DFT results

compound & system & theory & remark & result \\
\hline
Ru (0001), bare & reaction HfCpCl3 → Hf(C5H5)Cl2* + Cl* (HfCpCl3 = trichloro(cyclopentadienyl)hafnium) at a full inhibitor layer of aniline (bound by aniline → C6H6N* + ½ H2; 1.9 per nm²), less one molecule per cell,, 1.57 nm² supercell & optB88-vdW//r2SCAN+rVV10 & not checked against measurements & final-state energy with products adsorbed, relative to reactants at infinite separation -2.56 eV \\
(2×1)-reconstructed Si(100) carrying one Cl on every dimer atom & etch step (*Ge)2SiCl2 + Cl(g) → (*Ge)SiCl3 + *Ge• (Cl• breaking the Si-Ge back bond, from the Si side; once the site has reacted with 1 Cl2; Ge in place of two of the site's Si neighbours), 1.18 nm² surface cell & HSE06-D3(BJ)//r2SCAN+rVV10 with a ωB97M-V cluster correction & not checked against measurements; includes the strain of a crowded layer; the path was followed in a higher electronic state; without the halogen atom's spin-orbit coupling & reaction energy relative to the separated reactants -2.75 eV \\
reaction cyclo[CH2CH2CH2CH2CH2CH]* → cyclo[CH2CH2CH2CH2CHCH]* + H* on Si-terminated C49-TiSi2(021) (axes a < c < b) & - & optB88-vdW//rev-vdW-DF2 & not checked against measurements & surface reaction energy ΔE, each adsorbate in its own cell 0.29 eV \\
the reaction RhCl(CO)* → RhCl* + CO* on Rh(111) precovered with 7.9 O per nm² & 1.01 nm² cell & RPBE//rev-vdW-DF2 & this method puts whole depositions too far uphill; the layer rearranges into a higher form than its reference, and a lower one may exist; the search may have missed a lower arrangement of the layer & surface reaction energy ΔE, each adsorbate in its own cell 0.09 eV \\